When Ga on N's site in wurtzite GaN (space group P63mc) (net spin 1 μB at charge -1 and 0 μB at charge -2) is calculated with DD-r²SCAN, the mass-weighted displacement ΔQ between the charge states (-1/-2) is 1.78 amu^½ Å and the largest displacement of an atom between the charge states (-1/-2) is 0.09 Å.
When one excess Cu atom in hydrogenated a-Si with 10% H (charge state q = -1, lowest-energy site per supercell, averaged over supercells) is calculated with DFT-r2SCAN (remark: a learned potential made the glass), the net spin moment is 0 μB.
When an unsupported (100) nanosheet comprising 8 cationic layers of t-ZrO2 (P42/nmc) (atomic oxygen chemisorbed as peroxide, 1 per side in each 37 Å² surface cell, axes of the 3.6 × 3.6 × 5.2 Å cell) is calculated with r²SCAN+rVV10 (remark: not checked against measurements; it may have no barrier to the lower form; only metastable), the surface stress along the cell's 5.20 Å edge (positive if tensile) is -0.21 N/m, the surface stress perpendicular to the cell's 5.20 Å edge (positive if tensile) is 4.58 N/m and the magnitude of the shear surface stress along the cell's 5.20 Å edge is 0.07 N/m.
We ran r²SCAN + SOC on Ni3La2 (space group Cmce) (geometry optimized at the r²SCAN level, axis convention a < c < b) and found that its product ρλ of resistivity and mean free path (constant mean free path, along a) is 15.8 ×10⁻¹⁶ Ω m², its product ρλ of resistivity and mean free path (constant mean free path, along b) is 17.8 ×10⁻¹⁶ Ω m², its product ρλ of resistivity and mean free path (constant mean free path, along c) is 16.7 ×10⁻¹⁶ Ω m² and its product ρλ of resistivity and mean free path (constant mean free path, from the conductivity's mean over directions) is 16.7 ×10⁻¹⁶ Ω m².